Within rSCAN, Hf2MoRu [P4/mmm] is found to have a mean density of states in a window of roughly ±0.2 eV centred on E<sub>F</sub> of 0.809 states/eV per atom and a ⟨v<sub>F</sub>⟩ of 5.116 10⁵ m/s.
LaIrAl [P-62m] was studied in WC, where its mean density of states in a window of roughly ±0.2 eV centred on E<sub>F</sub> equals 0.755 states/eV per atom.
Within PBEsol+SOC, TiTaGaC [P-3m1] (at the lattice parameters of HfTaGaC) is found to have a mean density of states in a window of roughly ±0.2 eV centred on E<sub>F</sub> of 0.348 states/eV per atom.
Within optB88-vdW, PtZn<sub>3</sub> [P-6m2] is found to have a mean density of states in a window of roughly ±0.2 eV centred on E<sub>F</sub> of 0.375 states/eV per atom, a ⟨v<sub>F</sub>⟩ of 7.649 10⁵ m/s, a Hill-averaged shear modulus G<sub>H</sub> of 29.10 GPa, a polycrystalline Young's modulus (Hill) of 79.73 GPa, a C11 of 131.7 GPa and a C12 of 79.56 GPa.
W2NbSb [P42/mmc] (on the lattice of Ta2NbSb) was studied in LDA, where its mean density of states in a window of roughly ±0.2 eV centred on E<sub>F</sub> equals 0.579 states/eV per atom.
Within vdW-DF-C09, Cu<sub>3</sub>O [P6<sub>3</sub>22] is found to have a mean density of states in a window of roughly ±0.2 eV centred on E<sub>F</sub> of 0.168 states/eV per atom.
GaAl<sub>4</sub>N<sub>2</sub>As<sub>3</sub> [R3m] was studied in AM05, where its mean density of states in a window of roughly ±0.2 eV centred on E<sub>F</sub> equals 0.071 states/eV per atom.
VMo<sub>3</sub> [P4/mmm] was studied in vdW-DF3-opt2, where its mean density of states in a window of roughly ±0.2 eV centred on E<sub>F</sub> equals 0.508 states/eV per atom and its ⟨v<sub>F</sub>⟩ equals 6.754 10⁵ m/s.
LaNiZnGe<sub>2</sub> [I-4m2] was studied in r2SCAN, where its mean density of states in a window of roughly ±0.2 eV centred on E<sub>F</sub> equals 0.285 states/eV per atom, its isotropically averaged Drude plasma energy equals 3.905 eV, its ħω_p,ab equals 4.124 eV, its bare c-axis plasma frequency ω<sub>p</sub>,c equals 3.424 eV, its mean ρ<sub>0</sub> × λ over crystal directions equals 20.34 10⁻¹⁶ Ω m² and its bulk resistivity × MFP, basal plane equals 19.30 10⁻¹⁶ Ω m².
Au<sub>2</sub>AgIn [P4/mmm] was studied in r2SCAN (remark: doubtful: it relaxed to a cell whose proportions differ from the given one's by over 8%), where its mean density of states in a window of roughly ±0.2 eV centred on E<sub>F</sub> equals 0.257 states/eV per atom, its ⟨v<sub>F</sub>⟩ equals 12.58 10⁵ m/s, its isotropically averaged Drude plasma energy equals 8.132 eV and its mean ρ<sub>0</sub> × λ over crystal directions equals 10.03 10⁻¹⁶ Ω m².
Ta<sub>2</sub>Al [Fmmm] (at the lattice parameters of Mo<sub>2</sub>Al) was studied in r²SCAN+SOC, where its mean density of states in a window of roughly ±0.2 eV centred on E<sub>F</sub> equals 0.717 states/eV per atom and its ⟨v<sub>F</sub>⟩ equals 4.530 10⁵ m/s.
Within HSE06, CoCuAu<sub>8</sub> [Cmmm] (remark: not the ground state; doubtful) is found to have a mean density of states in a window of roughly ±0.2 eV centred on E<sub>F</sub> of 0.238 states/eV per atom.
Within PBEsol, Pd<sub>2</sub>In [R3m] is found to have a mean density of states in a window of roughly ±0.2 eV centred on E<sub>F</sub> of 0.501 states/eV per atom, a Hill-averaged shear modulus G<sub>H</sub> of 33.88 GPa, a polycrystalline Young's modulus (Hill) of 93.96 GPa, a C11 of 149.3 GPa, a C12 of 115.4 GPa and a C13 of 123.3 GPa.
Within r2SCAN, HfTe [P-6m2] (under an applied pressure of 4 GPa) is found to have a mean density of states in a window of roughly ±0.2 eV centred on E<sub>F</sub> of 0.105 states/eV per atom.
BeCu<sub>2</sub>PbSe<sub>4</sub> [I-42m] was studied in MS-PBEl, where its mean density of states in a window of roughly ±0.2 eV centred on E<sub>F</sub> equals 0.350 states/eV per atom.
Within HSE06, SrNiSi [P4/nmm] is found to have a mean density of states in a window of roughly ±0.2 eV centred on E<sub>F</sub> of 0.513 states/eV per atom.
Within BEEF-vdW, Ba<sub>2</sub>Rh<sub>2</sub>Si<sub>3</sub>Ge<sub>3</sub> [C2] (-1.5% [001] uniaxial strain) is found to have a mean density of states in a window of roughly ±0.2 eV centred on E<sub>F</sub> of 0.432 states/eV per atom, a strain energy per atom of 1.683 meV/atom and a uniaxial stress σ (positive in tension) of -1.629 GPa.
Within WC, CoCu [Pm-3m] is found to have a mean density of states in a window of roughly ±0.2 eV centred on E<sub>F</sub> of 0.905 states/eV per atom, a ⟨v<sub>F</sub>⟩ of 3.222 10⁵ m/s, a DOS spin polarization near E<sub>F</sub> of -66.10 % and a maximum local spin moment of 1.463 μ_B.
Within r2SCAN, WP [I41md] is found to have a mean density of states in a window of roughly ±0.2 eV centred on E<sub>F</sub> of 0.505 states/eV per atom, a ⟨v<sub>F</sub>⟩ of 4.959 10⁵ m/s, an isotropically averaged Drude plasma energy of 5.079 eV, a ħω_p,ab of 4.937 eV, a bare c-axis plasma frequency ω<sub>p</sub>,c of 5.351 eV and a mean ρ<sub>0</sub> × λ over crystal directions of 10.47 10⁻¹⁶ Ω m².
Mg<sub>3</sub>AgAl<sub>3</sub>Ge<sub>2</sub> [P-62m] was studied in LDA, where its mean density of states in a window of roughly ±0.2 eV centred on E<sub>F</sub> equals 0.313 states/eV per atom.
CsCl-type CoSi [Pm-3m] (ε = +1% along [001], all other strain components zero) was studied in LDA, where its mean density of states in a window of roughly ±0.2 eV centred on E<sub>F</sub> equals 0.881 states/eV per atom, its ⟨v<sub>F</sub>⟩ equals 2.608 10⁵ m/s, its DOS spin polarization near E<sub>F</sub> equals -52.82 %, its maximum local spin moment equals 0.478 μ_B, its strain energy per atom equals 0.467 meV/atom and its uniaxial stress σ (positive in tension) equals 1.999 GPa.
Within optB86b-vdW, In<sub>2</sub>Mg [C2/m] (remark: doubtful) is found to have a mean density of states in a window of roughly ±0.2 eV centred on E<sub>F</sub> of 0.422 states/eV per atom.
Within HSE06, TiNbCoSi<sub>2</sub> [I-4m2] is found to have a mean density of states in a window of roughly ±0.2 eV centred on E<sub>F</sub> of 0.442 states/eV per atom, a DOS spin polarization near E<sub>F</sub> of 28.52 % and a maximum local spin moment of 1.931 μ_B.
Within LDA+U, Pb<sub>2</sub>CrO<sub>4</sub> [I4/mmm] (at the lattice parameters of Ba<sub>2</sub>CrO<sub>4</sub>) is found to have a mean density of states in a window of roughly ±0.2 eV centred on E<sub>F</sub> of 0.415 states/eV per atom, a DOS spin polarization near E<sub>F</sub> of 98.85 % and a maximum local spin moment of 2.228 μ_B.